Simulation summary

compound; space group; system; theory; computed band gap of the bands used [eV]
wurtzite ZnO; P63mc; temperature: 300, carriers: electrons, doping: 19; r²SCAN's bands with HSE06's correction to the gap (without spin-orbit coupling); 2.51